First-principles data

* Ag2Hg2P2Se5S3 (P1): rMS-RPBEl m_h* (harmonic average over directions) 0.698 m_0
* SSe7Sn3Ti (P3m1): r2SCAN+D3(BJ) m_h* (harmonic average over directions) 0.191 m_0
* GeSi5Sn6 (Cm): r²SCAN m_h* (harmonic average over directions) 0.092 m_0, ω_max(Γ) of the simulation cell 459.9 cm⁻¹, ΔH_mix relative to SnGe (Imm2) and SnSi (Imm2) 6.114 meV atom⁻¹
* Ca2O6SbY (R3): r²SCAN m_h* (harmonic average over directions) 3.129 m_0
* KNaRbSb (F-43m): SCAN+rVV10 m_h* (harmonic average over directions) 0.399 m_0
* ZnIn3PSe4 (P1): r²SCAN m_h* (harmonic average over directions) 0.336 m_0, ω_max(Γ) of the simulation cell 329.7 cm⁻¹
* Cs2F5K2Rb (C2/m): r²SCAN (remark: doubtful) m_h* (harmonic average over directions) 5.352 m_0
* Ga2Se2Te2Zn (C2): rSCAN m_h* (harmonic average over directions) 0.269 m_0